First-principles data

C5H8NO3PTe (#14) by HSE06+D3 -> mean bond length between the Te site and its 2 nearest neighbours 2.424 Å
C18H12N2Te2 (#5) by r²SCAN+D3(BJ) -> mean bond length between the Te site and its 2 nearest neighbours 2.042 Å
Se2Te (#5) by r²SCAN+D3(BJ) -> mean bond length between the Te site and its 2 nearest neighbours 2.604 Å